Computed values

Q: What does PBE+U+D3(BJ) give for CuSnF$_{6}$ [R$\bar{3}$, #148]?
A: The theoretical band gap is 0.00 eV.

Task: estimate the LDA result for tetragonal SiS2 [I-42d] (+1.5% biaxial strain in the (001) plane).
Answer: theoretical band gap 2.73 eV